First-principles data

## ScAgSn in P-6m2, (11-20) face, film thickness 9.3 Å
PBEsol results
freestanding-film absorptance A(589 nm): 17.21 %
freestanding-film absorptance A(193 nm): 10.03 %

## lead metastannate in C2/m, (100) face, film thickness 18.8 Å
revTPSS results
freestanding-film absorptance A(589 nm): 0.017 %
freestanding-film absorptance A(193 nm): 23.69 %

## boron monoselenide in R-3m, free-standing 2D crystal, 1-layer slab
HSE12 results
freestanding-film absorptance A(589 nm): 0.000 %
freestanding-film absorptance A(193 nm): 16.90 %

## pyrite-type SiN2, (001) face, film thickness 11.1 Å
TASK results
freestanding-film absorptance A(589 nm): 0.000 %
freestanding-film absorptance A(193 nm): 2.813 %

## B1 potassium bromide, (001) face, film thickness 13.1 Å
PBEsol results
freestanding-film absorptance A(589 nm): 0.000 %
freestanding-film absorptance A(193 nm): 11.61 %

## mercury sulfide in Pmn21, (100) face, film thickness 15.3 Å
HSEsol results
freestanding-film absorptance A(589 nm): 2.210 %
freestanding-film absorptance A(193 nm): 23.86 %

## monteponite (cadmium oxide), (001) face, film thickness 21.2 Å
SOGGA results
freestanding-film absorptance A(589 nm): 6.574 %
freestanding-film absorptance A(193 nm): 28.24 %

## scandium tantalate in P2/m, free-standing 2D crystal, layer count 2
rVV10 results
freestanding-film absorptance A(589 nm): 0.000 %
freestanding-film absorptance A(193 nm): 12.34 %